SrIr$_{2}$Si$_{2}$ in #139, +1.5% [100] uniaxial strain
functional: PET-OMAD-S (machine-learned potential)
V/N: 17.6 Å^3/atom